{"compound": "YScAl2N4", "space_group": "I-4m2", "method": "RPBE", "hole conductivity effective mass (directional harmonic mean) [m_0]": 0.442}
{"compound": "TiSiC2", "space_group": "#156", "method": "GLLB-SC", "remark": "doubtful", "hole conductivity effective mass (directional harmonic mean) [m_0]": 2.311}
{"compound": "Al8C4S3O", "space_group": "#160", "method": "PBE+D2", "remark": "doubtful", "hole conductivity effective mass (directional harmonic mean) [m_0]": 0.494}
{"compound": "ordered Na0.5Li0.5Cl", "space_group": "#123", "method": "GGA-PBE", "remark": "doubtful", "hole conductivity effective mass (directional harmonic mean) [m_0]": 1.207}
{"compound": "SnGeS2Se2", "space_group": "#6", "method": "r²SCAN", "remark": "doubtful", "hole conductivity effective mass (directional harmonic mean) [m_0]": 0.562}
{"compound": "Ge8S4Te3Se", "space_group": "#8", "method": "DFT-LDA", "hole conductivity effective mass (directional harmonic mean) [m_0]": 0.236}
{"compound": "KO3Cl phase II", "space_group": "#160", "method": "r²SCAN", "remark": "doubtful: two programs disagree under PBEsol", "hole conductivity effective mass (directional harmonic mean) [m_0]": 2.468}
{"compound": "SnGeSi2O8", "space_group": "Pmmm", "method": "GGA-PBEsol", "hole conductivity effective mass (directional harmonic mean) [m_0]": 1.426, "G_H [GPa]": 137.2, "E_VRH [GPa]": 346.5, "maximum zone-centre vibrational frequency of the computational cell [cm^-1]": 908.2, "Poisson's ratio ν_H in the Hill approximation": 0.263, "longitudinal acoustic velocity (polycrystalline average) [km s⁻¹]": 8.779}
{"compound": "Sc6GaB2Al3N12", "space_group": "#157", "method": "GGA-PBEsol", "remark": "doubtful", "hole conductivity effective mass (directional harmonic mean) [m_0]": 3.173}
{"compound": "Ba3MgZn2B3O9F3", "space_group": "#146", "method": "GGA-PBE", "hole conductivity effective mass (directional harmonic mean) [m_0]": 2.155, "mixing energy relative to BaZnBO3F and BaMgBO3F in the P-6 structure [meV atom⁻¹]": -1.643}
{"compound": "ordered W0.5Mo0.5Te2", "space_group": "#59", "method": "r²SCAN", "remark": "doubtful", "hole conductivity effective mass (directional harmonic mean) [m_0]": 0.589}
{"compound": "strontium hafnium tin oxide (Sr2HfSnO6)", "space_group": "#87", "method": "GGA-PBEsol", "remark": "doubtful", "hole conductivity effective mass (directional harmonic mean) [m_0]": 2.012}
{"compound": "ZnCd3Sn2O8", "space_group": "Pm", "method": "GGA-PBE", "hole conductivity effective mass (directional harmonic mean) [m_0]": 2.820}
{"compound": "h-scandium mononitride", "space_group": "#194", "method": "DFT-LDA", "remark": "doubtful: the gap is so narrow that the bands may be inverted", "hole conductivity effective mass (directional harmonic mean) [m_0]": 0.330}
{"compound": "GeSb2STe3", "space_group": "R3m", "method": "AM05", "remark": "doubtful: the gap is so narrow that the bands may be inverted", "hole conductivity effective mass (directional harmonic mean) [m_0]": 0.090}
{"compound": "yttrium scandium aluminum nitride (YSc2Al3N6)", "space_group": "#10", "method": "GGA-PBEsol", "hole conductivity effective mass (directional harmonic mean) [m_0]": 0.301}
{"compound": "copper iodide", "space_group": "#129", "system": "nanosheet, number of layers: 5", "method": "DFT-LDA", "hole conductivity effective mass (directional harmonic mean) [m_0]": 0.463}
{"compound": "ordered Hf0.5Zr0.5Se2", "space_group": "#12", "system": "nanosheet, number of layers: 2", "method": "GLLB-SC", "hole conductivity effective mass (directional harmonic mean) [m_0]": 0.217}
{"compound": "Mg2SnZn3S3Se3", "space_group": "#157", "method": "PBE+D3(BJ)", "hole conductivity effective mass (directional harmonic mean) [m_0]": 1.196}
{"compound": "GaAlAsSb", "space_group": "#8", "method": "GGA-PBE", "hole conductivity effective mass (directional harmonic mean) [m_0]": 0.107, "G_H [GPa]": 32.98, "E_VRH [GPa]": 82.29, "Poisson's ratio ν_H in the Hill approximation": 0.248, "calculated Vickers hardness (empirical relation) [GPa]": 4.980}
{"compound": "KRb3H4", "space_group": "Pm-3m", "method": "GGA-PBEsol", "hole conductivity effective mass (directional harmonic mean) [m_0]": 0.786, "G_H [GPa]": 9.52, "E_VRH [GPa]": 22.97, "maximum zone-centre vibrational frequency of the computational cell [cm^-1]": 604.9, "mixing energy relative to RbH and KH in the Fm-3m structure [meV atom⁻¹]": 5.693, "Poisson's ratio ν_H in the Hill approximation": 0.206}
{"compound": "ZrSn3Si4S2O14", "space_group": "Pm", "method": "DFT-LDA", "hole conductivity effective mass (directional harmonic mean) [m_0]": 1.071, "mixing energy relative to Zr2Si2SO7 and Sn2Si2SO7 in the Cm structure [meV atom⁻¹]": -16.16}
{"compound": "potassium sodium tantalum oxide (KNaTa2O6)", "space_group": "#146", "method": "PW91", "hole conductivity effective mass (directional harmonic mean) [m_0]": 4.231, "mixing energy relative to NaTaO3 and KTaO3 in the R-3 structure [meV atom⁻¹]": 13.85}
{"compound": "Ba4TiSn3O12", "space_group": "Im-3m", "method": "GGA-PBE", "remark": "doubtful", "hole conductivity effective mass (directional harmonic mean) [m_0]": 1.061}
{"compound": "Mg2Cd2HgSSe4", "space_group": "#6", "method": "r²SCAN", "hole conductivity effective mass (directional harmonic mean) [m_0]": 0.310}
{"compound": "In2Al2Se5S", "space_group": "C2", "method": "GGA-PBEsol", "remark": "doubtful: the gap is so narrow that the bands may be inverted", "hole conductivity effective mass (directional harmonic mean) [m_0]": 0.522}
{"compound": "1T-SnSSe", "system": "nanosheet, number of layers: 3", "method": "rev-vdW-DF2", "hole conductivity effective mass (directional harmonic mean) [m_0]": 0.415}
{"compound": "titanium tin sulfide (TiSn2S6)", "space_group": "#12", "system": "nanosheet, 1L nanosheet", "method": "r²SCAN+D3(BJ)", "hole conductivity effective mass (directional harmonic mean) [m_0]": 0.340}
{"compound": "LaYAl2O6", "space_group": "R32", "method": "GGA-PBEsol", "remark": "doubtful", "hole conductivity effective mass (directional harmonic mean) [m_0]": 0.982}
{"compound": "NaAg3Ta2Sb2O12", "space_group": "#146", "method": "GGA-PBEsol", "hole conductivity effective mass (directional harmonic mean) [m_0]": 2.403}
{"compound": "Sc3GaIn2N6", "space_group": "Pm", "method": "RPBE", "remark": "doubtful", "hole conductivity effective mass (directional harmonic mean) [m_0]": 0.664}
{"compound": "delta-gallium(II) selenide", "system": "nanosheet, 1L nanosheet", "method": "PBE+D3(BJ)", "hole conductivity effective mass (directional harmonic mean) [m_0]": 3.019}